When tetragonal LaPdGa3 (space group I-4m2) is calculated with DFT (r2SCAN), the ωp is 4.91 eV, the Fermi velocity vF (rms) is 6.98 ×10⁵ m/s, the product of resistivity and mean free path is 14.9 ×10⁻¹⁶ Ω m², the minimum plasma energy ħω_p is 4.72 eV, the maximum Drude plasma frequency is 5.26 eV and the best-axis ρλ is 12.8 ×10⁻¹⁶ Ω m².
When rhombohedral La2Co3Sn (space group R-3m) is calculated with DFT (r2SCAN), the ωp is 2.79 eV, the Fermi velocity vF (rms) is 2.86 ×10⁵ m/s, the product of resistivity and mean free path is 19.8 ×10⁻¹⁶ Ω m², the minimum plasma energy ħω_p is 2.53 eV, the maximum Drude plasma frequency is 3.26 eV and the best-axis ρλ is 15.1 ×10⁻¹⁶ Ω m².
We ran DFT (r2SCAN) on NbBe3 (space group R-3m) and found that its ωp is 3.28 eV, its Fermi velocity vF (rms) is 3.92 ×10⁵ m/s, its product of resistivity and mean free path is 19.2 ×10⁻¹⁶ Ω m², its minimum plasma energy ħω_p is 2.84 eV, its maximum Drude plasma frequency is 3.48 eV and its best-axis ρλ is 17.4 ×10⁻¹⁶ Ω m².
When tetragonal Hf2CrB2 (space group P4/mbm) is calculated with DFT (r2SCAN), the ωp is 2.26 eV, the Fermi velocity vF (rms) is 2.54 ×10⁵ m/s, the product of resistivity and mean free path is 26.3 ×10⁻¹⁶ Ω m², the minimum plasma energy ħω_p is 1.87 eV, the maximum Drude plasma frequency is 2.43 eV and the best-axis ρλ is 21.8 ×10⁻¹⁶ Ω m².
When trigonal Pt2SnTe3 (space group P-3m1) is calculated with r2SCAN+rVV10, the ωp is 4.09 eV, the Fermi velocity vF (rms) is 6.19 ×10⁵ m/s, the product of resistivity and mean free path is 19.7 ×10⁻¹⁶ Ω m², the minimum plasma energy ħω_p is 3.22 eV, the maximum Drude plasma frequency is 4.47 eV and the best-axis ρλ is 16.7 ×10⁻¹⁶ Ω m².
When Co4GaS8 (space group F-43m) is calculated with DFT (r2SCAN), the ωp is 1.09 eV, the Fermi velocity vF (rms) is 0.99 ×10⁵ m/s, the product of resistivity and mean free path is 44.9 ×10⁻¹⁶ Ω m² and the current spin polarization is -89 %.
We ran DFT (r2SCAN) on hexagonal Ca2IrZn3 (space group P63/mmc) and found that its ωp is 4.24 eV, its Fermi velocity vF (rms) is 4.86 ×10⁵ m/s, its product of resistivity and mean free path is 14.2 ×10⁻¹⁶ Ω m², its minimum plasma energy ħω_p is 4.05 eV, its maximum Drude plasma frequency is 4.59 eV and its best-axis ρλ is 12.3 ×10⁻¹⁶ Ω m².
We ran DFT (r2SCAN) on orthorhombic Ca2NiRhN2 (space group Pmmm) and found that its ωp is 4.95 eV, its Fermi velocity vF (rms) is 5.84 ×10⁵ m/s, its product of resistivity and mean free path is 12.3 ×10⁻¹⁶ Ω m², its minimum plasma energy ħω_p is 1.30 eV, its maximum Drude plasma frequency is 6.32 eV and its best-axis ρλ is 8.00 ×10⁻¹⁶ Ω m².